Computed values

With HSE06, we obtain for rhombohedral LaAlO3 in R-3c (temperature: 600) a κL along c at 600 K (HSE06, phonon BTE) of 5.81 W m-1 K-1.